First-principles data

With DFT-r2SCAN, we obtain for monoclinic Ba2Cu(AsO4)2 (C2/m) a B/G of 2.67, a longitudinal wave velocity of 4.38 km s⁻¹, a transverse speed of sound of 2.19 km s⁻¹, a Debye sound velocity vD of 2.46 km s⁻¹, a characteristic Debye temperature Θ of 283 K and a minimum lattice thermal conductivity κ_min of 0.73 W/mK. Calculations on monoclinic calcium cerium vanadium oxide (Ca3CeV4O12) (Pm) with r2SCAN+U yield a magnetic moment at the Ce site of 0.81 μB. Calculations on tetragonal Hf-Pt-Cu compound Hf3Pt12Cu (P4/mmm) with DFT-r2SCAN yield a mean atomic volume of 15.7 A^3/atom. Calculations on orthorhombic Ba2La3Cu2CmO10 (Amm2) with DFT-r2SCAN yield a mean atomic volume of 15.0 A^3/atom. With r2SCAN+rVV10, we obtain for cubic Ca-Pd-Bi compound CaPdBi (F-43m) a D(EF) with spin-orbit interaction of 0.57 per eV per atom. With DFT-r2SCAN, we obtain for MgAg4Zn8 (Pmm2) an interband contribution to ε2 at 3 eV of 12 and an interband contribution to ε2 at 5 eV of 2.6. With DFT-r2SCAN, we obtain for TiVZn2 (P4/mmm) a D(EF) of 0.62 per eV per atom. With DFT-r2SCAN, we obtain for orthorhombic francium fluoride (FrF3) (P212121) a principal EFG component Vzz at the Fr site of -11.2 ×10²¹ V/m² and a Fr quadrupolar asymmetry parameter ηQ of 0.20. With DFT-r2SCAN, we obtain for cubic barium manganese tantalum sulfide (Ba2MnTaS6) (Fm-3m) a net magnetization of 0.00 Bohr magnetons per atom. With DFT-r2SCAN, we obtain for KBa2IrO4 (I4/mmm) a shortest Ir–O bond length of 1.96 Å, a shortest K–O bond length of 2.49 Å and a shortest Ba–O bond length of 2.87 Å. With DFT-r2SCAN, we obtain for tetragonal nickel tin antimonide (Ni6SnSb) (P4/mmm) a bulk modulus K of 188 GPa. Calculations on triclinic Mo3Se2S2 (P1) with DFT-r2SCAN yield a shortest Mo–S bond length of 2.40 Å and a shortest Mo–Se bond length of 2.52 Å. With DFT-HSE06, we obtain for hexagonal scandium indium sulfide (ScInS2) (P63/mmc) a calculated minimum direct energy gap of 2.22 eV and a calculated band gap with SOC of 0.90 eV. With DFT-r2SCAN, we obtain for monoclinic Ag-Zn-Ga compound Ag4ZnGa5 (C2/m) a mean Ag Bader volume of 19.7 Å^3, a mean Zn Bader volume of 13.9 Å^3 and a mean Ga Bader volume of 16.8 Å^3. With DFT-r2SCAN, we obtain for orthorhombic Gd2YNiPt2Sn3 (Amm2) a D(EF) of 0.29 per eV per atom. Calculations on monoclinic americium tantalum oxide (Am3TaO6) (P21/c) with DFT-HSE06 yield a calculated electronic band gap of 0.91 eV.